Computed values

AlAs (110) [F-43m] on an AlInAs2 (112) [P-4m2] [zincblende (110)] substrate by r2SCAN+rVV10 with dielectric-dependent hybrid r2SCAN band edges (remark: not checked against measurements) -> valence band offset of AlAs with respect to AlInAs2 -0.53 eV, conduction band offset of AlAs with respect to AlInAs2 0.12 eV